At the DFT-r2SCAN level, an ordered alloy with Cd substituting for 1 of 16 Cu atoms in Cu (Fm-3m) (neutral Cu15Cd cell with Im-3m symmetry, [110] tension, lateral contraction and shears free to relax) shows a d(Cu–Cu) (most elongated Cu–Cu bond, tensile strain ε = 10%) of 2.837 Å.